DFT results

[PET-OMAD-S (machine-learned potential)] Cu2ZrP2 in P-3m1: elastic tensor component C44 = 26.66 GPa, VRH Poisson's ratio = 0.345, polycrystalline longitudinal elastic wave velocity vl = 5.547 km s⁻¹, shear sound speed (polycrystalline) = 2.701 km s⁻¹, θD^el = 366.2 K
[SevenNet-0 (machine-learned potential)] ScCu4Au in F-43m, on the lattice of ScNi4Au: lowest optical-branch frequency at the BZ center (negative for an imaginary mode) = 75.99 cm^-1
[MACE-MPA-0 (machine-learned potential)] MgHg3ZnTe5 in R3m, [11-20] axis strained uniaxially by -1.2%: strain energy per atom = 0.637 meV/atom, uniaxial stress (tension positive) = -0.485 GPa
[GFN1-xTB (tight binding)] InGa3Al2P6 in Pmm2: θD^el = 379.4 K
[MACE-MPA-0 (machine-learned potential)] Ca2PbSb2 in Immm: Hill shear modulus = 16.41 GPa, Young's modulus (Voigt–Reuss–Hill average) = 42.73 GPa, VRH Poisson's ratio = 0.302, polycrystalline longitudinal elastic wave velocity vl = 3.172 km s⁻¹, shear sound speed (polycrystalline) = 1.689 km s⁻¹, θD^el = 179.5 K
[r²SCAN] BaSrGa4O8 in F-43m: static k value = 13.8
[optB88-vdW] SrCaCdAsSb in Cmc2_1: theoretical direct gap Eg,dir = 0.552 eV
[PET-OMAD-S (machine-learned potential)] magnesium boronitride (Mg3BN3) in P6_3/m: formation energy = -0.96 eV atom⁻¹
[r2SCAN+D3(BJ)-ATM] CaZn3SeTe3 in R3m, (0001) in-plane biaxial strain of +0.8%: orientationally averaged electronic relative permittivity εr,∞ = 6.552, n_avg (long-wavelength limit, mean over directions) = 2.560
[TASK] Sr2MgS3 in P-3m1: electron band mass = 0.44 m_e
[PBE0-1/3] HfSnS4 in P3m1, +0.75% biaxial strain in the (0001) plane: theoretical band gap Eg = 3.23 eV
[PBEsol] D019 Fe3Ga in P63/mmc, +0.8% uniaxial strain along [0001]: lowest optical-branch frequency at the BZ center (negative for an imaginary mode) = 139.6 cm^-1
[PBEsol] LiTlCd2F4Cl2 in I4mm, under 1 GPa pressure: V/N = 19.6 Å3/atom
[TM] Zr6AgIn in Pm-3: theoretical band gap Eg = 0.00 eV
[SOGGA11-X] GaAlS3 in Cc, +1.5% uniaxial strain along [001], other dimensions held: theoretical band gap Eg = 5.21 eV
[r²SCAN] β-hafnium molybdate in C2/c, (001) in-plane biaxial strain of -1%: V/N = 12.7 Å3/atom